Simulation summary

formula	space group	method	remark	alloy formation enthalpy from the I-43m parent compounds Tl3VSe4 and Tl3VS4 [meV/atom]
Tl3VSeS3	R3m	r2SCAN0	doubtful: it includes the strain energy of another functional's geometry	-1.613
Tl3VSe2S2	Fmm2	MACE-MPA-0 (machine-learned potential)	-	-3.377